DFT results

1. Sr2Au4ZnAl3 [P-4m2]: MGGAC N(E) within ~0.4 eV of E$_F$ 0.471 states/eV per atom
2. Cr$_7$FeMn$_3$Si$_5$ [R3m]: GGA-PBEsol (remark: doubtful) N(E) within ~0.4 eV of E$_F$ 1.034 states/eV per atom, spin polarization near E$_F$ -34.13 %, ω$_{max}$(Γ) of the simulation cell 403.1 1/cm, largest atomic spin magnetic moment 1.947 μB
3. L12 Pt3Sn [Pm-3m], Li substituting for Sn, 1 in 8: WC N(E) within ~0.4 eV of E$_F$ 0.453 states/eV per atom
4. BaInIrZn [R3m], neutral interstitial barium, calculated in a cell of 32 atoms: r2SCAN+rVV10 N(E) within ~0.4 eV of E$_F$ 0.562 states/eV per atom
5. Co$_3$VZr$_2$ [P6$_3$/mmc]: vdW-DF3-opt1 N(E) within ~0.4 eV of E$_F$ 1.117 states/eV per atom
6. B$_4$Ir$_5$La$_2$ [Fmmm], neutral missing iridium atom (site 1 of 3), calculated in a cell of 33 atoms: HSEsol N(E) within ~0.4 eV of E$_F$ 0.195 states/eV per atom
7. TiCu2Al [Fm-3m], Pt substituting for Al, 1 in 8: HISS N(E) within ~0.4 eV of E$_F$ 0.276 states/eV per atom
8. CuGa$_2$Ta [P4/mmm], hafnium dopant on a tantalum site, 1 of 8 replaced: vdW-DF3-opt2 N(E) within ~0.4 eV of E$_F$ 0.246 states/eV per atom
9. 4H-NbSe2 [P-6m2], Cl substituting for Se (site 1 of 4), 1 in 24: LDA N(E) within ~0.4 eV of E$_F$ 0.738 states/eV per atom
10. BiGaIn$_3$Sn$_3$ [Pmm2]: GAM N(E) within ~0.4 eV of E$_F$ 0.487 states/eV per atom
11. Ge$_3$Mo$_{12}$Pt [Pmmm], tin dopant on a germanium site (site 2 of 2), 1 of 6 replaced: GGA-PBEsol N(E) within ~0.4 eV of E$_F$ 0.538 states/eV per atom
12. Mg2Pt9Ag [P4/mmm], Zn substituting for Mg, 1 in 4: GGA-PBEsol N(E) within ~0.4 eV of E$_F$ 0.775 states/eV per atom